First-principles data

HNiOCl in P6_3mc, no. 186, (11-20)-oriented surface, 5.0 Å thick film
functional: r²SCAN+rVV10
VBM depth below vacuum: 6.5 eV

wolframite-type magnesium molybdate in P2/c, no. 13, (001)-oriented surface, 7.3 Å thick film
functional: DFT-LDA
VBM depth below vacuum: 7.6 eV

Mg4SeTe3 in R3m, (11-20) surface, 11.2 Å film
functional: HSEsol
VBM depth below vacuum: 6.3 eV

NaCeSe2 in R-3m, (11-20) surface, 12.7 Å film
functional: HSE
VBM depth below vacuum: 5.1 eV